S-doped Al41Ga2In5N48
functional: HSE (32% exact exchange)
energy referenced to the fully relaxed bulk binaries: 58 meV per cation

Sn-doped Al12Ga36N48
functional: HSE (32% exact exchange)
energy referenced to the fully relaxed bulk binaries: 6 meV per cation

Se-doped Al22Ga21In5N48
functional: HSE (32% exact exchange)
energy referenced to the fully relaxed bulk binaries: 57 meV per cation

Sn dopant in Al24Ga20B4N48 under an applied strain of −1%
functional: HSE (32% exact exchange)
energy referenced to the fully relaxed bulk binaries: 179 meV per cation

O in Al41Ga5In2N48
functional: HSE (32% exact exchange)
energy referenced to the fully relaxed bulk binaries: 30 meV per cation

C dopant in Al36Ga12N48 under an applied strain of +1%
functional: HSE (32% exact exchange)
energy referenced to the fully relaxed bulk binaries: 6 meV per cation

Sn dopant in Al32Ga16N48 under an applied strain of +2%
functional: HSE (32% exact exchange)
energy referenced to the fully relaxed bulk binaries: 17 meV per cation

S dopant in Al48N48 under an applied strain of −2%
functional: HSE (32% exact exchange)
energy referenced to the fully relaxed bulk binaries: 41 meV per cation

C dopant in Al16Ga32N48 under an applied strain of +0.1%
functional: HSE (32% exact exchange)
energy referenced to the fully relaxed bulk binaries: 8 meV per cation

Sn-doped Al34Ga12In2N48
functional: HSE (32% exact exchange)
energy referenced to the fully relaxed bulk binaries: 31 meV per cation

Sn-doped Al40Ga6In2N48
functional: HSE (32% exact exchange)
energy referenced to the fully relaxed bulk binaries: 30 meV per cation

Se in Al34Ga14N48
functional: HSE (32% exact exchange)
energy referenced to the fully relaxed bulk binaries: 9 meV per cation

S-doped Al43Ga5N48
functional: HSE (32% exact exchange)
energy referenced to the fully relaxed bulk binaries: 4 meV per cation

Sn in Al28Ga19In1N48 at +2% strain
functional: HSE (32% exact exchange)
energy referenced to the fully relaxed bulk binaries: 28 meV per cation

Sn-doped Al28Ga20N48
functional: HSE (32% exact exchange)
energy referenced to the fully relaxed bulk binaries: 11 meV per cation

Sn dopant in Al18Ga28In2N48 under an applied strain of −2%
functional: HSE (32% exact exchange)
energy referenced to the fully relaxed bulk binaries: 75 meV per cation

S dopant in Al36Ga10B2N48 under an applied strain of −1%
functional: HSE (32% exact exchange)
energy referenced to the fully relaxed bulk binaries: 92 meV per cation

Sn dopant in Al38Ga8In2N48 under an applied strain of +0.6%
functional: HSE (32% exact exchange)
energy referenced to the fully relaxed bulk binaries: 28 meV per cation

S-doped Al41In7N48
functional: HSE (32% exact exchange)
energy referenced to the fully relaxed bulk binaries: 75 meV per cation

O-doped Al38Ga9In1N48
functional: HSE (32% exact exchange)
energy referenced to the fully relaxed bulk binaries: 17 meV per cation

Se-doped Al24Ga24N48
functional: HSE (32% exact exchange)
energy referenced to the fully relaxed bulk binaries: 11 meV per cation

Ge in Al43In5N48
functional: HSE (32% exact exchange)
energy referenced to the fully relaxed bulk binaries: 57 meV per cation

Sn dopant in Al18Ga30N48 under an applied strain of +2%
functional: HSE (32% exact exchange)
energy referenced to the fully relaxed bulk binaries: 14 meV per cation